At the PBEsol on r2SCAN geometries level, vacancy-mediated migration of tantalum in IrAl (Pm3̄m) (on Ir's site, paired with a vacancy of Ir) shows a magnetic moment of Ta (in the lowest state) of 0 μB.